Calculated properties

r2SCAN gives trigonal Al₆PdSc₂ (space group P-3m1) an avg. Bader vol. (Sc) of 12.5 Å3, an avg. Bader vol. (Pd) of 29.5 Å3 and an avg. Bader vol. (Al) of 17.2 Å3.
r2SCAN predicts that Ca2Au3Zn4Ga (space group P-4m2) has an avg. Bader vol. (Ca) of 14.4 Å3, an avg. Bader vol. (Au) of 27.9 Å3, an avg. Bader vol. (Zn) of 16.2 Å3 and an avg. Bader vol. (Ga) of 19.3 Å3.
r2SCAN gives orthorhombic Zn₃AuCa₂ (space group Fmmm) an avg. Bader vol. (Ca) of 14.3 Å3, an avg. Bader vol. (Au) of 32.1 Å3 and an avg. Bader vol. (Zn) of 23.2 Å3.
r2SCAN predicts that rhombohedral Y₄N₃S (space group R-3m) has an avg. Bader vol. (Y) of 13.6 Å3, an avg. Bader vol. (N) of 16.7 Å3 and an avg. Bader vol. (S) of 24.5 Å3.
r2SCAN gives orthorhombic GaCu₅Ni₂ (space group Pbam) an avg. Bader vol. (Ni) of 11.6 Å3, an avg. Bader vol. (Cu) of 11.3 Å3 and an avg. Bader vol. (Ga) of 11.8 Å3.
r2SCAN gives orthorhombic AlZnMg (space group Imma) an avg. Bader vol. (Mg) of 6.8 Å3, an avg. Bader vol. (Zn) of 23.3 Å3 and an avg. Bader vol. (Al) of 21.7 Å3.
r2SCAN gives orthorhombic GaHf₃C (space group Cmcm) an avg. Bader vol. (Hf) of 15.5 Å3, an avg. Bader vol. (Ga) of 23.9 Å3 and an avg. Bader vol. (C) of 14.2 Å3.
r2SCAN predicts that Y3Pd2In2 (space group Cmmm) has an avg. Bader vol. (Y) of 17.0 Å3, an avg. Bader vol. (Pd) of 23.9 Å3 and an avg. Bader vol. (In) of 33.7 Å3.